Task: estimate the PET-OMat-S (machine-learned potential) result for Fe10AlGa5 (Immm).
Answer: shear modulus (Hill average) 53.69 GPa, Young's modulus (Hill average) 139.8 GPa, Poisson's ratio (Hill average) 0.302, longitudinal speed of sound in a polycrystal 4.937 km/s, transverse speed of sound in a polycrystal 2.628 km/s and elastic Debye temperature 377.0 K

Q: What does rVV10 give for C2H7ClN4O4Te (P-1, #2)?
A: The shear modulus (Hill average) is 4.53 GPa, the Young's modulus (Hill average) is 12.46 GPa and the Poisson's ratio (Hill average) is 0.377.

Experiment gives LiTaO3 (R3c) a Young's modulus of 200 GPa (approximate value). Experiment gives LiTaO3 (trigonal, R3c) a shear modulus of 92.02 GPa (298 K, Hill average of measured adiabatic single-crystal elastic constants).
Q: What does r2SCAN meta-GGA give for LiTaO3 (R-3c, #167)?
A: The shear modulus (Hill average) is 111.5 GPa, the Young's modulus (Hill average) is 273.1 GPa, the elastic constant C11 is 308.4 GPa, the elastic constant C12 is 68.02 GPa and the elastic constant C13 is 109.0 GPa.

Task: estimate the PET-OMat-S (machine-learned potential) result for Li3AuZn (C2/c, #15).
Answer: shear modulus (Hill average) 16.52 GPa, Young's modulus (Hill average) 43.48 GPa, Poisson's ratio (Hill average) 0.316, longitudinal speed of sound in a polycrystal 3.162 km/s, transverse speed of sound in a polycrystal 1.640 km/s and elastic Debye temperature 220.1 K

Task: estimate the PET-OMat-S (machine-learned potential) result for TiNbCo2Cu (P4_2/mnm, #136).
Answer: shear modulus (Hill average) 54.39 GPa, Young's modulus (Hill average) 147.2 GPa, highest zone-centre vibration of the computed cell 291.9 cm⁻¹, energy relative to the Pmc21 order -3.394 meV/atom, Poisson's ratio (Hill average) 0.354 and longitudinal speed of sound in a polycrystal 5.564 km/s

Q: What does PBEsol+D3(BJ)-ATM give for SrGeH6 (Fm-3m)?
A: The shear modulus (Hill average) is 11.09 GPa, the Young's modulus (Hill average) is 29.47 GPa, the elastic constant C11 is 75.11 GPa, the elastic constant C12 is 5.57 GPa and the elastic constant C44 is 3.84 GPa.

Task: estimate the PET-MAD-S 1.6 (machine-learned potential) result for Mg3Sn3Se2Te4 (C2/m, #12).
Answer: shear modulus (Hill average) 22.32 GPa, Young's modulus (Hill average) 56.06 GPa, Poisson's ratio (Hill average) 0.256, longitudinal speed of sound in a polycrystal 3.536 km/s, transverse speed of sound in a polycrystal 2.025 km/s and elastic Debye temperature 220.8 K

Q: What does PET-OMat-S (machine-learned potential) give for LaCoH5 (Immm)?
A: The shear modulus (Hill average) is 48.88 GPa, the Young's modulus (Hill average) is 121.2 GPa, the Poisson's ratio (Hill average) is 0.240, the longitudinal speed of sound in a polycrystal is 5.121 km/s, the transverse speed of sound in a polycrystal is 2.995 km/s and the elastic Debye temperature is 478.4 K.

Task: estimate the SevenNet-0 (machine-learned potential) result for CsH3Cu2S2O10 (C2/m).
Answer: shear modulus (Hill average) 12.38 GPa, Young's modulus (Hill average) 30.83 GPa, Poisson's ratio (Hill average) 0.245, longitudinal speed of sound in a polycrystal 3.332 km/s, transverse speed of sound in a polycrystal 1.937 km/s and elastic Debye temperature 267.9 K

Task: estimate the PET-MAD-S 1.6 (machine-learned potential) result for HfNb2Ta6C6 (Immm, #71).
Answer: shear modulus (Hill average) 108.5 GPa, Young's modulus (Hill average) 278.4 GPa, Poisson's ratio (Hill average) 0.282, longitudinal speed of sound in a polycrystal 5.285 km/s, transverse speed of sound in a polycrystal 2.910 km/s and elastic Debye temperature 409.1 K

Task: estimate the DFT (PBEsol) result for Cd4SSe2Te (P-4m2).
Answer: shear modulus (Hill average) 15.09 GPa, Young's modulus (Hill average) 41.24 GPa, elastic constant C11 77.70 GPa, elastic constant C12 32.39 GPa and elastic constant C13 45.33 GPa

Task: estimate the PET-OMat-S (machine-learned potential) result for TiFe3In2 (P4/mmm).
Answer: shear modulus (Hill average) 46.17 GPa, Young's modulus (Hill average) 115.1 GPa, elastic constant C11 123.3 GPa, elastic constant C12 52.77 GPa, elastic constant C13 59.66 GPa and elastic constant C33 94.44 GPa